Simulation summary

We ran r2SCAN+rVV10 on a Vac_Ti^{0} center (site 2 of 2) in ScTi2VO6 (R3, No. 146) (40-site supercell, all Δμ = 0 relative to the elemental phases) (remark: doubtful: it includes the strain energy of another functional's geometry) and found that its formation energy E_f is 2.68 eV.

We ran GGA-PBEsol on a Ni_Ge^{0} center (4-fold site) in Ba2Pt4NiGe3 (P-4m2, No. 115) (30-site supercell, all Δμ = 0 relative to the elemental phases) and found that its formation energy E_f is 1.56 eV.

When a V_Fr^{0} center in Fr2PdBr6 (Fm-3m, No. 225) (36-site supercell, all Δμ = 0 relative to the elemental phases) is calculated with LDA (remark: doubtful: it includes the strain energy of another functional's geometry), the formation energy E_f is 5.15 eV.

We ran MACE-MPA-0 (machine-learned potential) on a P_Ge^{0} center in CaRh2GeP (I4mm, No. 107) (25-site supercell, all Δμ = 0 relative to the elemental phases) and found that its formation energy E_f is -0.15 eV.

When a neutral Pd vacancy in Ti3VPdSi3 (Pm) (32-atom cell, from the pure elements) is calculated with GGA-PBEsol, the formation energy E_f is 2.20 eV.

We ran r2SCAN+SOC on a V_Ga^{0} center in Ir2ZnGa (Fm-3m, No. 225) (32-site supercell, all Δμ = 0 relative to the elemental phases) (remark: doubtful) and found that its formation energy E_f is 3.37 eV.

We ran r2SCAN+SOC on a Li_i^{0} center in MgPb2SnTe4 (P2/m, No. 10) (32-site supercell, all Δμ = 0 relative to the elemental phases) (remark: doubtful: it includes the strain energy of another functional's geometry) and found that its formation energy E_f is -0.41 eV.

We ran HSE on a V_Se^{0} center in Pb7S5Se2 (R-3m, No. 166) (42-site supercell, all Δμ = 0 relative to the elemental phases) (remark: doubtful: it includes the strain energy of another functional's geometry) and found that its formation energy E_f is 2.37 eV.

When an O_i^{0} center in SrMgRh4 (F-43m, No. 216) (24-site supercell, all Δμ = 0 relative to the elemental phases) is calculated with BLYP (remark: doubtful: it includes the strain energy of another functional's geometry), the formation energy E_f is -1.32 eV.

When a V_Se^{0} center in ordered Mg0.25Zn0.75Se (P-43m, No. 215) (32-site supercell, all Δμ = 0 relative to the elemental phases) is calculated with GGA-PBEsol, the formation energy E_f is 3.53 eV.

We ran MS-PBEl on a V_Ba^{0} center (next to 8 Au and 4 Si) in Ba2Au3Si (Pmm2, No. 25) (24-site supercell, all Δμ = 0 relative to the elemental phases) (remark: doubtful: it includes the strain energy of another functional's geometry) and found that its formation energy E_f is 3.23 eV.

When a V_Ga^{0} center in Sc4RuInGa2 (R-3m, No. 166) (32-site supercell, all Δμ = 0 relative to the elemental phases) is calculated with HSE (remark: doubtful: it includes the strain energy of another functional's geometry), the formation energy E_f is 1.40 eV.

When a V_O^{0} center (site 2 of 2) in Ba2RuAlO6 (R-3m, No. 166) (40-site supercell, all Δμ = 0 relative to the elemental phases) is calculated with r2SCAN+D3(BJ) (remark: not the ground state), the formation energy E_f is 3.82 eV.

We ran r²SCAN on a Te_Zn^{0} center in BeZnTe2 (P3m1, No. 156) (36-site supercell, all Δμ = 0 relative to the elemental phases) and found that its formation energy E_f is 3.40 eV.

When a Cu_i^{0} center in Sn5Ge7 (P3m1, No. 156) (Sn-rich case, periodic cell with 36 atoms) is calculated with r²SCAN (remark: doubtful), the formation energy E_f is 1.41 eV.

When a W_i^{0} center in V2WMoS8 (P-6m2, No. 187) (36-site supercell, all Δμ = 0 relative to the elemental phases) is calculated with r2SCAN+D3(BJ)-ATM, the formation energy E_f is 1.50 eV.

When a neutral O vacancy (site 3 of 6) in HfTi2O6 (P1) (36-atom cell, from the pure elements) is calculated with SevenNet-0 (machine-learned potential), the formation energy E_f is 4.17 eV.

When a neutral Mg vacancy in Mg2Pt9Ga (P4/mmm) (24-atom cell, from the pure elements) is calculated with OFR2 (remark: doubtful: it includes the strain energy of another functional's geometry), the formation energy E_f is 3.43 eV.

We ran r2SCAN+SOC on a V_Mg^{0} center (site 5 of 5) in Mg14AgIn (P4/mmm, No. 123) (32-site supercell, all Δμ = 0 relative to the elemental phases) (remark: doubtful: it includes the strain energy of another functional's geometry) and found that its formation energy E_f is 0.86 eV.

We ran SOGGA11 on a neutral Sb-on-Al antisite (site 3 of 3) in In2Al3As3Sb2 (Imm2) (50-atom cell, from the pure elements) and found that its formation energy E_f is 2.40 eV.

We ran HSE on a neutral S vacancy (site 3 of 3) in MgZn3S3Te (Pm) (32-atom cell, from the pure elements) (remark: doubtful: it includes the strain energy of another functional's geometry) and found that its formation energy E_f is 3.87 eV.

When a He_i^{0} center in Hf4SiN3 (P63/mmc, No. 194) (64-site supercell, all Δμ = 0 relative to the elemental phases) is calculated with HSE (remark: doubtful: it includes the strain energy of another functional's geometry), the formation energy E_f is 3.05 eV.

We ran SCAN on a V_Fe^{0} center (12-fold site) in ZrFe6P4 (P-6m2, No. 187) (33-site supercell, all Δμ = 0 relative to the elemental phases) (remark: doubtful: it includes the strain energy of another functional's geometry) and found that its formation energy E_f is 1.11 eV.

We ran GGA-PBEsol on a V_Sc^{0} center (site 3 of 3) in Sc5CuZn4 (P4/mmm, No. 123) (40-site supercell, all Δμ = 0 relative to the elemental phases) and found that its formation energy E_f is 2.01 eV.